Fm-3m Pb(100) on F-43m ZnS(110), fit 2 by r²SCAN+rVV10 with HSE06 band edges (remark: this method failed a lab check: a barrier's change between two metals on one substrate) -> Schottky barrier Φ_n 1.33 eV, Schottky barrier Φ_p 2.08 eV
Hf (0001)/MgO (110) interface by r²SCAN+rVV10 with HSE06 band edges -> Schottky barrier Φ_n 2.19 eV
P42/mnm GeO2 (101) contacted by P63/mcm Ta5N6 (10-12), coincidence cell 2 by r²SCAN+rVV10 with HSE06 band edges (remark: this method failed a lab check: a barrier's change between two metals on one substrate) -> Schottky barrier Φ_n 0.161 eV, Schottky barrier Φ_p 3.59 eV
TiN on InGaAs2(001) by r²SCAN with HSE06 band edges (remark: this method failed a lab check: a barrier's change between two contacts on one III–V crystal; this method failed a lab check: a barrier's change between two nitrides or other such compounds on Si or Ge) -> Schottky barrier Φ_n -0.00701 eV, Schottky barrier Φ_p 0.526 eV
Ga2AsSb (001) covered by Sr by r²SCAN with HSE06 band edges (remark: this method failed a lab check: a barrier's change between two contacts on one III–V crystal; this method failed a lab check: a barrier's change between two nitrides or other such compounds on Si or Ge) -> Schottky barrier Φ_n -0.175 eV, Schottky barrier Φ_p 0.586 eV
GaSb (110) covered by TiGe2 by r²SCAN with HSE06 band edges (remark: this method failed a lab check: a barrier's change between two contacts on one III–V crystal; this method failed a lab check: a barrier's change between two nitrides or other such compounds on Si or Ge) -> Schottky barrier Φ_n 0.330 eV, Schottky barrier Φ_p 0.208 eV
Pmc21 AlGaN2 (010) [wurtzite (10-10)] contacted by P-3m1 Ti2O (01-11) by r²SCAN+rVV10 with HSE06 band edges (remark: this method failed a lab check: a barrier's change between two metals on one substrate) -> Schottky barrier Φ_n 1.62 eV, Schottky barrier Φ_p 2.77 eV
P63mc InN (11-20) contacted by P-3m1 Ta2C (01-11) by r²SCAN+rVV10 with HSE06 band edges (remark: this method failed a lab check: a barrier's change between two metals on one substrate) -> Schottky barrier Φ_n -0.737 eV, Schottky barrier Φ_p 1.42 eV
P-31c Ti6O(0001) on Fm-3m Li3Sb(111) by r²SCAN+rVV10 with HSE06 band edges (remark: this method failed a lab check: a barrier's change between two metals on one substrate) -> Schottky barrier Φ_n 0.224 eV, Schottky barrier Φ_p 0.804 eV
NbB2 on InAlAs2(110) by r²SCAN with HSE06 band edges (remark: this method failed a lab check: a barrier's change between two contacts on one III–V crystal; this method failed a lab check: a barrier's change between two nitrides or other such compounds on Si or Ge) -> Schottky barrier Φ_n 0.404 eV, Schottky barrier Φ_p 0.956 eV
I4/mmm Gd2BiO2(101) on Pbca HfO2(010) by r²SCAN+rVV10 with HSE06 band edges (remark: this method failed a lab check: a barrier's change between two metals on one substrate; 4f levels left out) -> Schottky barrier Φ_n 0.849 eV, Schottky barrier Φ_p 5.16 eV
Im-3m W(110) on Fm-3m MgO(100), fit 2 by r²SCAN+rVV10 with HSE06 band edges (remark: this method failed a lab check: a barrier's change between two metals on one substrate) -> Schottky barrier Φ_n 3.21 eV, Schottky barrier Φ_p 3.49 eV